First-principles data

Q: What does RPA on RPBE's orbitals, for r2SCAN+rVV10's lowest face give for wurtzite lithium chloride?
A: The E_surf (RPA) is 0.30 J/m^2.

Q: What does RPA on RPBE's orbitals, for r2SCAN's lowest face give for GaAlP2 (P-4m2)?
A: The E_surf (RPA) is 1.10 J/m^2.

Task: estimate the RPA on RPBE's orbitals, for r2SCAN's lowest face result for TaPt (P4/mmm).
Answer: E_surf (RPA) 2.71 J/m^2

Q: What does RPA on RPBE's orbitals, for r2SCAN's lowest face give for SrNiAl4 (Pmma)?
A: The E_surf (RPA) is 0.98 J/m^2.